Computed values

At the DFT-r2SCAN level, CrFe$_3$B$_2$ in Fmm2 shows a magnetization M of 1.2 μ_B/atom.